Relaxed structures from a DFT study of the ligand transfer Cl* + H(Me2amd) → Me2amd* + HCl (Me2amd = N,N'-dimethylacetamidinate), which hands Me2amd to a top Zn atom (originally bonded to 4 Cl) on δ-ZnCl2(100)

They can include metastable forms and reference structures, such as a clean host or a free molecule. Learned potentials proposed many of the starting structures, and made any amorphous part.

A slab (C4Cl48H10N2Zn24), relaxed in r2SCAN+rVV10 with the first 25 atoms held:
88
Lattice="14.2558 0 0 6.3256 12.7756 0 0 0 27.5" pbc="T T F"
Cl 6.195 4.799 6
Cl 2.006 2.344 6.452
Cl 12.91 4.214 7.251
Cl 17.442 6.959 7.283
Cl 15.6 10.086 7.442
Zn 5.166 5.854 7.519
Cl 10.482 6.869 7.508
Cl 8.412 10.094 7.647
Cl 7.174 0.684 7.755
Zn 14.795 3.113 7.763
Cl 14.066 0.387 8.644
Zn 17.054 8.763 8.643
Zn 15.07 12.024 8.581
Zn 12.102 5.801 8.713
Zn 9.831 8.683 8.748
Cl 10.554 0.621 8.873
Cl 4.771 3.65 9.021
Cl 8.427 3.988 9.052
Cl 6.236 7.026 9.148
Cl 18.858 10.069 9.106
Zn 7.963 11.846 9.054
Zn 6.776 2.445 9.185
Cl 13.71 7.322 9.242
Cl 11.514 10.148 9.256
Cl 3.399 0.429 9.473
Zn 18.572 12.204 9.759
Cl 15.352 3.52 9.912
Zn 3.106 2.532 10.23
Zn 7.907 5.891 10.185
Zn 13.244 9.262 10.397
Cl 11.502 4.544 10.524
Cl 16.609 7.685 10.63
Cl 14.71 11.041 10.587
Cl 9.356 7.567 10.696
Cl 6.267 1.263 11.045
Cl 7.609 10.683 10.982
Cl 18.69 12.606 12.003
Cl 7.07 5.124 12.178
Cl 9.393 2.265 12.323
Cl 5.488 8.427 12.275
Cl 3.552 3.015 12.428
Cl 14.553 5.602 12.366
Zn 12.377 5.035 12.558
Zn 17.519 8.177 12.636
Cl 13.413 8.913 12.638
Zn 8.722 11.322 12.876
Cl 10.892 11.715 12.874
Zn 7.322 1.572 13.005
Cl 1.119 0.367 13.477
Cl 16.496 9.989 13.533
Cl 10.98 6.472 13.634
Cl 12.621 3.154 13.83
Zn 18.117 11.508 13.924
Cl 13.931 12.321 13.918
Zn 2.635 1.889 14.174
Cl 17.481 6.523 14.209
Cl 8.568 9.41 14.155
Zn 10.545 2.383 14.252
Zn 6.467 8.641 14.287
Zn 7.567 4.818 14.377
Zn 15.425 5.564 14.45
Zn 12.423 8.026 14.463
Cl 6.296 2.89 14.568
Cl 10.921 0.395 15.306
Cl 5.336 10.4 15.286
Zn 12.023 11.948 15.254
Cl 15.871 3.55 15.437
Cl 9.415 3.99 15.483
Cl 6.734 6.65 15.468
Cl 3.82 0.624 15.704
Cl 14.018 6.879 15.701
Cl 11.563 9.656 15.751
H 14.066 10.452 16.228
H 15.242 11.594 16.855
N 13.212 12.246 16.899
H 5.385 1.425 17.014
C 14.234 11.199 16.998
C 7.086 0.55 17.613
N 6.19 1.546 17.614
H 7.335 3.322 17.735
H 9.179 0.887 17.825
H 5.581 3.506 17.786
H 14.182 10.685 17.963
C 6.411 2.886 18.122
C 8.307 0.724 18.464
H 14.825 12.599 19.045
H 8.214 1.566 19.141
H 6.43 2.912 19.213
